DFT results

B2 TiRu [Pm-3m] (at 3 GPa) was studied in DFT-PBE (remark: without LO-TO splitting), where its top optical phonon equals 226 cm⁻¹.
Ru2PtNi [P2/m] was studied in PET-OMAD-S (machine-learned potential), where its volume equals 13.1 Å³ per atom.
Fe3Mn6GeSi2 [P-3m1] (-0.75% biaxial strain in the (0001) plane) was studied in DFT-PBEsol, where its volume equals 10.7 Å³ per atom.
Within GFN1-xTB (tight binding), Pt2SSe3 [P21/m] (-1% uniaxial strain along [001]) (remark: doubtful: it relaxed to a cell whose proportions differ from the given one's by over 8%) is found to have a volume of 19.1 Å³ per atom.